With HSE06 ΔSCF on r²SCAN+rVV10 geometries, we obtain for a surface Zn atom (bonded to 3 O, and to O of the adsorbate; 1.2 Å below the adsorbate-free surface's top heavy atom; one of 2 alike) beside intact adsorbed HCOOH on (0001)-oriented wurtzite-phase ZnO, surface-hydroxylated to 5.6 bridging OH groups/nm² (adsorbate coverage of 0.92 per nm²) (remark: the slab has an unscreened polarization field; the slab's own field lowers the top's lines by roughly 0.2 eV against the substrate's; at best metastable, as a reacted form is lower; a bond of the surface opens) an EB(Zn 2p3/2) − EB(substrate Zn 2p3/2) of 0.27 eV.
With HSE06 ΔSCF on r²SCAN+rVV10 geometries, we obtain for a surface Zn atom (bonded to 3 S, and to O of the adsorbate; 2.0 Å below the adsorbate-free surface's top heavy atom) beside reacted O3 (split into 3 × O (on S and Zn)) on bare zinc-blende ZnS(110) (adsorbate coverage of 0.82 per nm²) (remark: its lab check passed, but had no case like this; other products may be lower) an EB(Zn 2p3/2) − EB(substrate Zn 2p3/2) of 0.11 eV.